Calculated properties

When Ti(N(CH3)2)3Cp adsorbed on Si-terminated C54-TiSi2(111) precovered with 13.2 H per nm² (A = 1.82 nm²) is calculated with optB88-vdW//rev-vdW-DF2 (remark: the same calculation in rev-vdW-DF2 missed its lab check on clean surfaces; the search may have missed a lower arrangement of the layer; may include a further rebuilding of the surface), the formation energy (against Ti(N(CH3)2)3Cp(g)) is -0.94 eV.

We ran LAK on r²SCAN geometries on an O atom (bonded to 3 In and 1 Zn; 3.60 Å from the defect) at interstitial H (charge +1; as a hydroxyl; nearest metals Zn at 2.3 Å, Zn at 2.5 Å, Zn at 2.8 Å, Ga at 3.1 Å and Zn at 3.1 Å) in a-In–Ga–Zn–O with cation ratio In:Ga:Zn = 3:1:2 (remark: such values missed their lab check; a learned potential made the glass) and found that its quadrupole coupling C_Q of ¹⁷O is -3.11 MHz.

We ran HSE06-D3(BJ)//r²SCAN+rVV10 on the reaction Ti(SCH3)* + CH3SH(g) → Ti(SCH3)2* + H* (on O) at a top Ti atom (originally bonded to 5 O) on adsorbate-free rutile-type TiO2(110) (cell area 1.15 nm²) (remark: not checked against measurements; a state may be metastable; sensitive to the slab's thickness) and found that its reaction energy of the ligand's uptake is -0.47 eV.

We ran r²SCAN+rVV10 on rutile TiO2 with 1 In for Ti and 1 V for Ti in 16 formula units (lowest arrangement found, stress-free, space group Cm, the ideal rutile cell's axes a ≤ b) (remark: not checked against measurements) and found that its lattice constant a is 4.606 Å, its lattice constant b is 4.606 Å, its lattice constant c is 2.967 Å, its volume per formula unit is 31.48 Å³ and its largest deviation of a cell angle from 90° is 0.3 degrees.

When the etch step (*Si)2(*SiBr)SiBr + H2O(g) → (*Si)2SiBr(OH) + *SiHBr (H2O breaking the Si-Si dimer bond) on Si(100)-(2×1), with one Br on each dimer atom (1.18 nm² cell) is calculated with transition-state theory on HSE06-D3(BJ)//r²SCAN+rVV10 (remark: r2SCAN+rVV10 missed its lab check on barriers), the log10 of the rate constant of crossing the barrier in s⁻¹ (from the adsorbed state, 25 °C) is -17.8 and the log10 of the rate constant of crossing the barrier in s⁻¹ (from the adsorbed state, 250 °C) is -5.2.

We ran r²SCAN on an extra C atom in amorphous Ta50C25N25 (in one cell, at the most stable site, with nearby atoms Ta 2.07, Ta 2.28, Ta 2.31, Ta 2.35, Ta 2.44 Å away, without zero-point energy) (remark: not checked against measurements; a most stable site has a host atom moved to another place, and a lower one may have been missed; a learned potential made the glass) and found that its solution energy at the most stable site (per atom, from diamond) is -0.28 eV.

When the recoil ejection of Cl from the surface of HCl-modified (2.8 nm⁻²) reconstructed a-SiO2 surface with OH (kick along the outward normal to the Cl atom, which has no covalent bonds to the surface and lies 0.25 Å below the highest atom, 1.45 nm² cell at 0 K) is calculated with RPBE on r²SCAN geometries (remark: not checked against measurements; it's an ion on the surface but leaves neutral, so this includes moving an electron; a learned potential made the glass), the frozen-atom removal energy (to take neutral Cl far away with every atom frozen) is 5.30 eV.

When an added fluorine atom in amorphous Ru72B28 (in one cell, at the highest saddle of the easiest endless path, with nearby atoms Ru 2.05, B 2.18, Ru 2.23, Ru 2.26, Ru 2.27, Ru 2.48 Å away) is calculated with r²SCAN (remark: a learned potential made the glass; no mode is imaginary here, as the unstable one also moves the host), the vibrational frequency of F in the fixed host (lowest of three modes) is 186 cm⁻¹, the vibrational frequency of F in the fixed host (middle of three modes) is 217 cm⁻¹ and the vibrational frequency of F in the fixed host (highest of three modes) is 464 cm⁻¹.

We ran r²SCAN on HSE06 geometries on a defect pair of antisite Ga on the As sublattice and antisite As on the Ga sublattice in GaAs (charge +1, spin 1/2, about Cs symmetry, nucleus: As with 4 Ga at 2.45 to 2.46 Å, 3.97 Å from the atom with the most spin, mean of 2 alike) (remark: probably depends on the cell's size; sensitive to the k-mesh) and found that its net spin on the atom (in its Voronoi cell) is 0.020 electrons.

When the V_W vacancy in freestanding 1L-WS2 (2H phase) at biaxial strain ε = +2% (tensile) is calculated with dielectric-dependent range-separated hybrid r²SCAN (remark: a charge is only barely stable; such values missed their lab check), the transition level above valence band (-1/-2) is 2.31 eV, the transition level below conduction band (-1/-2) is 0.11 eV and the transition level relative to the vacuum level (-1/-2) is -4.01 eV.

We ran ωB97M-V//ωB97X-D3(BJ) on the gas-phase ligand exchange Ir(Me-amd)(CO)2 + Si2H6 → IrH(CO)2 + CH3NC(CH3)N(CH3)SiH2SiH3 (Me-amd: N,N'-dimethylacetamidinate) (remark: not checked against measurements) and found that its reaction enthalpy at 298 K is 115.5 kJ/mol, its Gibbs energy of reaction at 100 °C and 1 bar is 106.7 kJ/mol, its Gibbs energy of reaction at 200 °C and 1 bar is 103.6 kJ/mol, its Gibbs energy of reaction at 300 °C and 1 bar is 100.4 kJ/mol and its Gibbs energy of reaction at 400 °C and 1 bar is 97.0 kJ/mol.

When a defect pair of H in an interstitial position and a F dopant on an O site in romarchite (SnO) (charge +2, C1 symmetry, local vibrational mode: the 3rd highest of 3, a bend or wag of H across its bond to O) is calculated with r²SCAN, the harmonic wavenumber is 804 cm-1, the harmonic wavenumber (72-site cell, one k-point) is 816 cm-1, the harmonic wavenumber (D in place of the defect's H) is 589 cm-1 and the harmonic wavenumber (¹⁸O in place of ¹⁶O at an O 0.98 Å from the defect's H) is 802 cm-1.

When Ru on Al's site in α-Al2O3 in R-3c (charge +1, spin 1, about C1 symmetry, nucleus: O with 3 Al at 1.89 to 2.06 Å and 1 Ru at 1.98 Å, 1.98 Å from the atom with the most spin) is calculated with r²SCAN on HSE06 geometries, the quadrupole coupling eQVzz/h of ¹⁷O is -3.04 MHz and the net spin on the atom (in its Voronoi cell) is 0.062 electrons.

When a surface Zn atom (bonded to 2 F and O, and to Cl of the adsorbate; 1.2 Å below the adsorbate-free surface's top heavy atom) beside reacted SiMe3Cl (split into C3H9Si (on F) and Cl (on Zn)) on fluorinated ZnO(10-10) (wurtzite) with F at 11.9 per nm² (coverage = 0.75/nm2) is calculated with HSE06 ΔSCF on r²SCAN+rVV10 geometries (remark: its lab check passed, but had no case like this; the surface is metastable, as it has a lower form; its calibration, in a metal, may not carry over; other products may be lower), the core-level Zn 2p3/2 binding energy (from the vacuum level of the adsorbate-free surface, calibrated to one measured line) is 1028.91 eV.

When a surface Hf atom (bonded to 4 O and 2 F, and to C of the adsorbate; 1.0 Å below the adsorbate-free surface's top heavy atom) beside intact adsorbed C2H4 on fluorinated m-HfO2(001) with 7.6 bridging F/nm² (coverage = 0.95/nm2) is calculated with r²SCAN+rVV10 (remark: one of several forms of this termination; the surface is metastable, as it has a lower form), the shortest bond length Hf-O is 1.94 Å, the longest bond length Hf-O is 2.22 Å, the shortest bond length Hf-F is 2.10 Å, the longest bond length Hf-F is 2.15 Å and the bond length Hf-C (to the adsorbate) is 2.90 Å.

We ran binary-encounter-Bethe (BEB) theory on G0W0 levels//ωB97X-D3(BJ) on gaseous MoCl(NCMe)2 (name: bis(acetonitrile)chloromolybdenum) (remark: not checked against measurements) and found that its peak total electron-impact ionization cross section is 22.4 Å² and its electron energy at the peak of the ionization cross section is 74 eV.